{"formula": "cubic rocksalt (B1) ZnO with 16.7% strontium substitution on the cation sublattice", "case": "zero stress, one Zn₄₀Sr₈O₄₈ special quasirandom structure (SQS)", "xc": "PBEsol", "remark": "the same calculation in r2SCAN+rVV10 missed its lab check", "energy relative to the wurtzite phase [meV per formula unit]": 173.0}
{"formula": "amorphous Al2O3 with 7.2 OH per nm²", "case": "MoO2Cl2 adsorbed on a full inhibitor layer of HCOOH (bound by HCOOH + OH* → CHO2* + H2O; 4.5 per nm²), 1.11 nm² cell", "xc": "transition-state theory on r2SCAN+rVV10", "remark": "not checked against measurements; one patch of a glass that a learned potential made; the slab has a lower form; with estimated vibrations", "Arrhenius activation energy of molecular desorption (400 °C) [eV]": 0.98, "log10 of the prefactor of molecular desorption in s⁻¹ (400 °C)": 17.9, "log10 of the rate constant of molecular desorption in s⁻¹ (250 °C)": 8.4, "log10 of the rate constant of molecular desorption in s⁻¹ (400 °C)": 10.5, "log10 of the rate constant of molecular desorption in s⁻¹ (550 °C)": 11.9}
{"formula": "initially bare AlN(10-10), after replacing 3.2 N per nm² by 3 Br each", "case": "removal of one surface atom as AlBr3(g), 0.93 nm² cell", "xc": "r2SCAN+rVV10", "remark": "not checked against measurements; a rebuilt layer, which a real surface needn't reach; an upper bound", "removal energy (at the easiest site found, with any ligands taken from the surface) [eV]": 2.92}
{"formula": "amorphous SiO2 with 4.1 OH per nm²", "case": "band of the C-C stretch of CH bonded to two C (mixed with the bend of CH bonded to two C; skeletal bend at Si bonded to C and three O; the 3rd highest in wavenumber of 4 such; one mode per cell) at the reacting site after the step O-H* + SiPh(OMe)3 → O-SiPh(OMe)2* + MeOH, 1.5 nm² cell", "xc": "PBEsol", "remark": "one small patch, and a learned potential made the glass; the product may have lower forms", "mean length of the stretching bonds [Å]": 1.402}
{"formula": "O vacancy near the amorphous HfO₂/amorphous InGa₃Zn₂O₈ interface", "case": "site with 3 Ga and 1 Zn neighbors in amorphous InGa₃Zn₂O₈, 6.3 Å away from interface 2, electron chemical potential at the a-InGa₃Zn₂O₈ VBM, with respect to O₂ molecules", "xc": "HISS", "remark": "one site in one model; a nearby site is lower; a lower state of another sort isn't counted; a lower structure may be missing; not checked against measurements", "formation energy (charge +2) [eV]": -1.72}
{"formula": "cubic AlSb (aluminium antimonide)", "sg": "F-43m, No. 216", "case": "hafnium-on-aluminum substitution (HfAl), Δμ_i = 0 for all elements, relative to the elemental phases", "xc": "HSE06", "remark": "a hybrid suits this metal reservoir poorly; not checked against measurements", "formation energy with Fermi level in mid gap [eV]": 1.62, "most stable charge with Fermi level in mid gap [e]": 1, "formation energy with Fermi level at valence band top (charge +1) [eV]": 0.74, "formation energy with Fermi level at valence band top (charge 0) [eV]": 1.81, "formation energy with Fermi level at valence band top (charge -1) [eV]": 3.41}
{"formula": "clean (110)-oriented RuAl surface", "case": "F atom (bonded to Al and Ru of the surface) of reacted WF6 (split into F4W (on Al and Ru) and 2 × F (on Al and Ru)), surface concentration Γ = 1.00 nm⁻²", "xc": "r2SCAN on r2SCAN+rVV10 geometries", "remark": "other products may be lower", "Bader charge of F (ground state) [e]": -0.81, "Bader charge of F (with the core hole, counting its charge) [e]": -0.09, "adsorbate's gain of Bader electrons with the core hole (which overstates the charge transfer)": 0.40}
{"formula": "arsenic dangling bond (backed by two gallium atoms and one indium atom) with added fluorine near the interface of In₀.₅Ga₀.₅As(110) with Al₂O₃", "case": "d = 0.6 Å into In₀.₅Ga₀.₅As, measured from interface 1 (Al₂O₃ on the upper (110) face of In₀.₅Ga₀.₅As)", "xc": "HSE06", "remark": "one site in one model; a lower structure may be missing; the passivant doesn't stay bonded at the defect; the defect moves or rebonds away from this site; this method missed its lab check", "transition level above valence band of In0.5Ga0.5As (0/-2) [eV]": 0.05}